crystal, case, theory, remark, s contribution to the local spin moment in the PAW sphere [electrons], atomic p spin population (PAW sphere) [electrons], d-projected spin population within the atomic PAW sphere [electrons]
amorphous InGaZnO₄ with a low mass density of 4.75 g cm⁻³, "In atom (neighbours O at 2.06, 2.09, 2.18, 2.20 and 2.23 Å; nearest metal Zn at 2.95 Å; 6.76 Å from the defect) at an O vacancy with one H 3.1 Å away (charge 0; as H on metal; the missing O was bonded to 1 In, 1 Ga and 1 Zn; the metals nearest to the vacant site are In at 1.7 Å, Zn at 2.2 Å, Zn at 3.2 Å, In at 3.4 Å and Ga at 3.4 Å)", HSE06 on r2SCAN geometries, a learned potential made the glass; this form is never the stable one in HSE06, 0.001, 0.000, 0.000